Simulation summary

- monoclinic ordered Cs2Cd0.5Zn0.5Pb [C2/m, monoclinic], neutral Cd monovacancy, 32-atom cell, chemical potentials of the pure elements: MACE-MPA-0+D3(BJ) (machine-learned potential) E_f 0.50 eV
- tetragonal RuNi6Cu [P4/mmm, tetragonal], neutral Ni-on-Ru antisite, 32-atom cell, chemical potentials of the pure elements: vdW-DF2 (remark: doubtful: it includes the strain energy of another functional's geometry) E_f -0.81 eV
- hexagonal V2WB6 [P6/mmm, hexagonal], neutral B monovacancy, 27-atom cell, chemical potentials of the pure elements: OFR2 (remark: doubtful: it includes the strain energy of another functional's geometry) E_f -0.26 eV
- monoclinic ordered Cd0.6Zn0.4S0.4Te0.6 [Cm, monoclinic], neutral S-on-Te antisite (next to 4 Cd), 30-atom cell, chemical potentials of the pure elements: DFT (r2SCAN) E_f -0.87 eV
- rhombohedral Hf7C3 [R-3m, rhombohedral], neutral C monovacancy (site 2 of 2), 30-atom supercell, Hf-rich conditions: optB88-vdW (remark: doubtful: it includes the strain energy of another functional's geometry) E_f 0.49 eV
- orthorhombic Hf2TiNi4Ge4 [Immm, orthorhombic], neutral Ti-on-Ni antisite, 33-atom cell, chemical potentials of the pure elements: SevenNet-l3i5 (machine-learned potential) E_f 0.69 eV
- monoclinic ordered YSc0.5Ga0.5N2 [C2/m, monoclinic], neutral Y-on-Sc antisite, 32-atom cell, chemical potentials of the pure elements: DFT (r2SCAN) E_f 0.68 eV
- tetragonal Pt2CuZn [I4/mmm, tetragonal], neutral Pt-on-Cu antisite, 32-atom cell, chemical potentials of the pure elements: hybrid DFT (HSE06) (remark: doubtful: it includes the strain energy of another functional's geometry) E_f 0.62 eV
- HfRhSn [P-62c], neutral O interstitial, 36-atom cell, from the pure elements: TM (remark: doubtful: it includes the strain energy of another functional's geometry) E_f -3.26 eV
- trigonal Pd3AgCu2 [P-3m1, trigonal], neutral Pd-on-Ag antisite, 54-atom cell, chemical potentials of the pure elements: PET-MAD-S 1.6 (machine-learned potential) E_f 0.04 eV
- Hf12TiAl3 [P4/mmm], neutral Ar interstitial, 32-atom cell, from the pure elements: DFT (r2SCAN) E_f 6.61 eV
- hexagonal CaYPd6 [P-6m2, hexagonal], neutral interstitial H atom, 24-atom cell, chemical potentials of the pure elements: DFT (r2SCAN) E_f -0.62 eV
- tetragonal CeMnSi [P4/nmm, tetragonal], neutral Mn-on-Si antisite, 24-atom cell, chemical potentials of the pure elements: hybrid DFT (HSE06) (remark: doubtful: it includes the strain energy of another functional's geometry) E_f 4.39 eV
- rhombohedral CaIn2TiO6 [R3, rhombohedral], neutral In-on-Ca antisite, 40-atom cell, chemical potentials of the pure elements: DFT-PBEsol E_f 4.28 eV
- tetragonal MnAu12Ag3 [P4/mmm, tetragonal], neutral Au monovacancy (site 2 of 5), 32-atom cell, chemical potentials of the pure elements: PET-OMat-S (machine-learned potential) E_f 0.59 eV
- Ti5Ir6Zn [C2/m], neutral Zn-on-Ti antisite (site 3 of 3), 24-atom cell, from the pure elements: DFT-PBEsol E_f 0.43 eV
- SrCa8Sb6 [R-3], neutral Ar interstitial, 30-atom cell, from the pure elements: PET-OMat-S (machine-learned potential) E_f 0.52 eV
- orthorhombic V13Mo3 [Amm2, orthorhombic], neutral Mo monovacancy (next to 3 Mo and 11 V), 32-atom supercell, Mo-rich conditions: DFT (r2SCAN) E_f 3.09 eV
- Ca2Ru2O7 [Imma], neutral Ca interstitial, 44-atom cell, from the pure elements: PET-OMat-S (machine-learned potential) E_f -2.66 eV
- tetragonal magnesium germanium diphosphide [P-4m2, tetragonal], neutral P monovacancy, 32-atom cell, chemical potentials of the pure elements: PET-OMAD-S+D3(BJ) (machine-learned potential) E_f 1.37 eV
- trigonal Nb6FeAs2 [P31m, trigonal], neutral As monovacancy, 27-atom cell, chemical potentials of the pure elements: DFT (r2SCAN) E_f 3.45 eV
- monoclinic ordered Cd0.625Zn0.375S0.875Te0.125 [Cm, monoclinic], neutral Cd monovacancy (site 2 of 3), 32-atom cell, chemical potentials of the pure elements: DFT (r2SCAN) E_f 3.58 eV
- cubic ScRhNi4 [F-43m, cubic], neutral Rh monovacancy, 24-atom cell, chemical potentials of the pure elements: DFT (LDA) (remark: doubtful: it includes the strain energy of another functional's geometry) E_f 1.61 eV
- CrAu5 [Cmmm], neutral O interstitial, 24-atom cell, Au-rich: hybrid DFT (HSE06) (remark: doubtful: it includes the strain energy of another functional's geometry) E_f 2.17 eV